DFT results

| Formula | Space group | Case | Theory | Remark | Surface energy σ [J/m^2] |
|---|---|---|---|---|---|
| ordered MgPbSe$_{1.5}$Te$_{0.5}$ | P1, No. 1 | (010)-oriented surface, 4.2 Å film | r²SCAN+SOC | doubtful: it includes the strain energy of another functional's geometry | 0.22 |
| BaBiGePt$_2$ | P2$_1$/m, No. 11 | (010)-oriented surface, 9.3 Å film | DFT-HSE06 | doubtful: it includes the strain energy of another functional's geometry | 0.66 |